[MN12-SX] intermetallic Pt6Pd2Cu in P-6m2, #187, Ir_{Pt} (next to 3 Pd and 9 Pt), 16.7% Ir doping: D(E) averaged from about 0.4 eV below to about 0.4 eV above E_F = 0.711 states/eV per atom
[HSE06] intermetallic MgSc2Pd3 in P4/mmm, #123, (101) surface plane, film 9.3 angstroms in thickness: vacuum work function = 3.43 eV
[r2SCAN+rVV10] lithium manganese orthosilicate (Li2MnSiO4) in Pmn2_1, #31, neutral V_{O} (site 3 of 3), cell size N_atoms = 32: computed largest gap near E_F = 2.733 eV, computed energy separation between the highest filled and lowest empty states = 2.733 eV
[r2SCAN+SOC] Rh2Cd5 in Pbam, neutral Cd vacancy (site 3 of 3), 28-atom cell, Rh-rich (remark: doubtful: it includes the strain energy of another functional's geometry): formation energy = 0.78 eV
[r2SCAN+rVV10] Fe2Ge3 (iron germanide) in P-4c2, #116, neutral V_{Ge} (4-fold site), 40-atom supercell, Ge-rich conditions (remark: doubtful: it includes the strain energy of another functional's geometry): formation energy = 0.69 eV
[HSE06] MgSn3PbSe5 (magnesium tin lead selenide) in Cm, #8: mean Pb–neighbor distance (6 nearest neighbors) = 3.068 Å, mean Sn–neighbor distance (6 nearest neighbors) = 3.024 Å
[OFR2] Sc3HfC2S2 in P3m1, #156, Te_{S} (next to 3 Hf and 3 Sc), 1 out of 8: D(E) averaged from about 0.4 eV below to about 0.4 eV above E_F = 0.280 states/eV per atom
[DD-r2SCANH] Cd6SSe2Te3 in C222, #21: computed largest gap near E_F = 1.408 eV, computed energy separation between the highest filled and lowest empty states = 1.408 eV